First-principles data

| Formula | Space group | Method | Result |
|---|---|---|---|
| Ca2RuSn3 | P63/mmc | r2SCAN | ruthenium 4d occupation number per atom 7.7; centre of gravity of the occupied Ru 4d states with respect to the Fermi energy -2.01 eV; tin 5s occupation number per atom 1.5; centre of gravity of the occupied Sn 5s states with respect to the Fermi energy -7.86 eV; tin 5p occupation number per atom 3.2; centre of gravity of the occupied Sn 5p states with respect to the Fermi energy -3.25 eV |
| Ba2PtAuZn | P21/m | r2SCAN | zinc 3d occupation number per atom 10; centre of gravity of the occupied Zn 3d states with respect to the Fermi energy -7.43 eV |
| C14H18ClN3O4 | P-1 | r²SCAN+rVV10 | carbon 2p occupation number per atom 2.7; centroid of the occupied C 2p PDOS (E_VBM = 0) -4.99 eV; hydrogen 1s occupation number per atom 0.6; centroid of the occupied H 1s PDOS (E_VBM = 0) -6.07 eV; oxygen 2p occupation number per atom 4.8; centroid of the occupied O 2p PDOS (E_VBM = 0) -3.97 eV |
| La2Rh4SnSb3 | P-4m2 | r2SCAN | antimony 5p occupation number per atom 3.3; centre of gravity of the occupied Sb 5p states with respect to the Fermi energy -3.81 eV |
| Ni5Pt7 | Pmmm | r2SCAN | nickel 3d occupation number per atom 8.7; centre of gravity of the occupied Ni 3d states with respect to the Fermi energy -2.20 eV; platinum 5d occupation number per atom 9.0; centre of gravity of the occupied Pt 5d states with respect to the Fermi energy -3.72 eV |
| C6H12ClNO2 | P21 | r²SCAN+rVV10 | nitrogen 2p occupation number per atom 3.7; centroid of the occupied N 2p PDOS (E_VBM = 0) -6.80 eV; chlorine 3p occupation number per atom 5.7; centroid of the occupied Cl 3p PDOS (E_VBM = 0) -0.41 eV |
| Th3P4-type Th3As4 | - | r²SCAN+rVV10 | thorium 6d occupation number per atom 2.5; thorium 5f occupation number per atom 0.6; centroid of the occupied Th 5f PDOS (E_VBM = 0) -1.42 eV; arsenic 4s occupation number per atom 1.5; centroid of the occupied As 4s PDOS (E_VBM = 0) -10.07 eV; arsenic 4p occupation number per atom 3.6 |
| abhurite (Sn21O6(OH)14Cl16) | - | r2SCAN | tin 5s occupation number per atom 1.7; centroid of the occupied Sn 5s PDOS (E_VBM = 0) -3.80 eV; tin 5p occupation number per atom 1.2; centroid of the occupied Sn 5p PDOS (E_VBM = 0) -2.58 eV; oxygen 2p occupation number per atom 5.0; centroid of the occupied O 2p PDOS (E_VBM = 0) -4.06 eV |
| C2HCuN4O2 | P212121 | r²SCAN+rVV10 | nitrogen 2p occupation number per atom 3.0; centroid of the occupied N 2p PDOS (E_VBM = 0) -6.53 eV; hydrogen 1s occupation number per atom 0.6; centroid of the occupied H 1s PDOS (E_VBM = 0) -7.62 eV |
| PrYb3S6 | P21/m | r²SCAN+rVV10 | praseodymium 5d occupation number per atom 1.8; ytterbium 5d occupation number per atom 1.9; ytterbium 4f occupation number per atom 13.3; centre of gravity of the occupied Yb 4f states with respect to the Fermi energy -1.64 eV; sulfur 3p occupation number per atom 4.6; centre of gravity of the occupied S 3p states with respect to the Fermi energy -2.03 eV |
| LaCoRhSi2 | I-4m2 | r2SCAN | rhodium 4d occupation number per atom 8.4; centre of gravity of the occupied Rh 4d states with respect to the Fermi energy -3.32 eV; silicon 3p occupation number per atom 2.9; centre of gravity of the occupied Si 3p states with respect to the Fermi energy -3.41 eV |
| Nb2V5W4 | P-1 | r2SCAN | niobium 4d occupation number per atom 4.4; centre of gravity of the occupied Nb 4d states with respect to the Fermi energy -1.96 eV; vanadium 3d occupation number per atom 3.9; centre of gravity of the occupied V 3d states with respect to the Fermi energy -1.35 eV; tungsten 5d occupation number per atom 5.0; centre of gravity of the occupied W 5d states with respect to the Fermi energy -2.43 eV |